Nd2WO6 [#142] by HSE06 (remark: 4f levels left out) -> theoretical energy gap 4.43 eV
Pt14CuGe [R3m] by PBEsol -> volumetric mass density 20.09 g/cm^3, energy relative to competing phases 35 meV atom⁻¹, total DOS at the Fermi energy 1.23 per eV per atom
HfZnAsN [#129] by r2SCAN -> theoretical energy gap 0.53 eV
ZnNiP2S6 [P21/c] by r²SCAN+rVV10 -> volumetric mass density 3.24 g/cm^3, energy relative to competing phases 37 meV atom⁻¹, cohesive energy Ec 3.66 eV per atom
Sr2ThIr8PbGe2Si6 [#123] by r2SCAN -> weighted surface energy of the Wulff shape 0.66 J/m², area fraction of the dominant facet family in the Wulff shape 70 %, flatness of the equilibrium crystal habit 4.8, particle elongation (Gibbs–Wulff construction) 1, particle sphericity from the Wulff construction 0.64, E_form (5 nm NP) -0.645 eV per atom
TlYO2 [#166] by r²SCAN+rVV10 -> volumetric mass density 8.11 g/cm^3, energy relative to competing phases 92 meV atom⁻¹, cohesive energy Ec 5.71 eV per atom
LiZnGa3As4 [P-42m] by HSE06 -> theoretical minimum direct band gap 1.09 eV, theoretical band gap in the presence of spin-orbit coupling 1.00 eV
Li3La2As3 [#193], (11-21) surface plane by r2SCAN -> r2SCAN molecular adsorption energy of NH3 -0.89 eV
Ba2PI [#166] by HSE06 -> formation energy from the elements -1.63 eV per atom
Pb3Y4F18 [#217] by r2SCAN -> net spin moment 0.00 μ_B/atom
RbZr5ON5 [#11] by r2SCAN -> bulk modulus 178 GPa
Ti3Mo2Tc2 [#63], (151) surface plane by r2SCAN -> workfunction 4.44 eV
BaMn3Ti18O38 [R-3] by r²SCAN+U (remark: the magnetic order is undecided) -> net spin moment 0.18 μ_B/atom
Ra2GeO4 [#64] by r2SCAN -> volumetric mass density 7.55 g/cm^3, energy relative to competing phases 47 meV atom⁻¹, cohesive energy Ec 5.17 eV per atom
ZnBeS2 [#33] by r2SCAN -> volumetric mass density 3.42 g/cm^3, energy relative to competing phases 14 meV atom⁻¹, cohesive energy Ec 3.88 eV per atom
CoTe3 [Pnnm] by r2SCAN -> volume 24.6 Å³/atom